the reaction Ir(CH2CHCH2)3* → Ir(CH2CHCH2)2(CH2CCH2)* + H* on Ir(111) precovered with 5.6 CO per nm², 1.61 nm² cell by harmonic transition-state theory on r2SCAN+rVV10//rev-vdW-DF2 (remark: the same calculation in rev-vdW-DF2 missed its lab check on clean surfaces' barriers; the barrier may be too low, as DFT didn't follow the whole path; any barrier to entering the layer is left out; may be too fast, as any rise to the separated fragments isn't counted) → log10(reaction probability per collision from the gas) at 300 °C, site blocking by the layer ignored 0.0
NiSi2 (Fm-3m), fluorite-type structure, in tension along [100], other stresses relaxed by r²SCAN (remark: past the first instability in r2SCAN) → energy relative to the unstrained structure at 55% tensile strain 753.0 meV/atom, energy relative to the unstrained structure at 57.5% tensile strain 804.7 meV/atom, energy relative to the unstrained structure at 60% tensile strain 856.8 meV/atom, energy relative to the unstrained structure at 62.5% tensile strain 908.9 meV/atom, energy relative to the unstrained structure at 65% tensile strain 960.9 meV/atom, energy relative to the unstrained structure at 67.5% tensile strain 1012.6 meV/atom
surface reaction SiClI2_ads → SiClI_ads + I_ads on CoSi2(110), Co/Si termination by rev-vdW-DF2 (remark: not checked against measurements) → surface reaction energy ΔE, each adsorbate in its own cell -0.23 eV
hexagonal wurtzite ZnO(0001) surface hydroxylated with 5.6 bridge-bonded OH per nm², reaction O-InMe(dmp)* + H2O → O-In(OH)(dmp)* + CH4 (co-reactant's ligand exchange; following O-H* + InMe2(dmp) → O-InMe(dmp)* + CH4; the grafted In is bonded to one O and one OH of the surface; dmp = 3-dimethylaminopropyl), cell cross-section 1.08 nm² parallel to the surface by rev-vdW-DF2//r2SCAN+rVV10 (remark: not checked against measurements; the polar slab has an unscreened field; the reference surface relaxed to a lower form) → adsorption energy before reaction (negative if bound) -0.96 eV, reaction energy ΔE, separated reactants → separated products, at the most favorable site found -0.89 eV